Computed values

| Crystal | System | Method | d(C–H) at the TS (bond formed) [Å] | R(In-C) in the transition-state geometry, bond broken [Å] | R(As-H) in the transition-state geometry, bond broken [Å] | Minimum possible magnitude of the imaginary frequency at the saddle point [cm^-1] |
|---|---|---|---|---|---|---|
| otherwise clean (001) surface of InAs in the β2(2×4) structure | reaction CH3* + H* → CH4(g) (recombinative desorption) at a threefold atom at the trench's edge and the dimer atom that it bears (In-CH3 and As-H), 2.96 nm² supercell | r2SCAN+rVV10 | 1.62 | 2.36 | 1.77 | 1230 |